a (010)-oriented BaTh2RhIr2 surface (Cmcm) was studied in DFT (PBE), where its work function φ equals 1.87 eV.
The (101) surface of Ba2Bi (I4/mmm) was studied in r2SCAN+rVV10, where its work function φ equals 2.28 eV.
The (001) surface of LaPdBi (Pmmn) was studied in r2SCAN+rVV10, where its work function φ equals 3.05 eV.
Within r2SCAN+rVV10, the (211) surface of AcTe (Pm-3m) is found to have a work function φ of 2.62 eV.
Within r2SCAN+rVV10, a (001)-oriented Zr2VAs2 surface (I4/mmm) is found to have a work function φ of 4.36 eV.
Within DFT (r2SCAN), a (110)-oriented YRh2Sb surface (Fm-3m) is found to have a work function φ of 3.31 eV.
a (110)-oriented ZrWTc2 surface (Fm-3m) was studied in r2SCAN+rVV10, where its work function φ equals 4.57 eV.
a (001)-oriented Y2H3S surface (P4/nmm) was studied in r2SCAN+rVV10, where its work function φ equals 4.10 eV.
a (110)-oriented Li3Pd surface (Fm-3m) was studied in DFT (r2SCAN), where its work function φ equals 3.20 eV.
a (10-14)-oriented SrPt3 surface (R-3m) was studied in DFT (r2SCAN), where its work function φ equals 3.22 eV.
Within DFT (PBE), a (001)-oriented AcIr2B2 surface (I4/mmm) (another cut) is found to have a work function φ of 1.89 eV.
Within r2SCAN+rVV10, a (11-20)-oriented AcS surface (P-6m2) is found to have a work function φ of 2.84 eV.